Calculated properties

Task: estimate the r2SCAN meta-GGA result for Mo substituting for Al at the (101)[010] symmetric tilt grain boundary in θ-CuAl2 (areal solute density 1.08 atoms/nm²) (remark: a lower structure of the clean boundary exists).
Answer: closest Mo-Al approach 2.60 angstrom, closest Mo-Cu approach 2.82 angstrom and change in grain boundary normal expansion with respect to the clean boundary 0.00 angstrom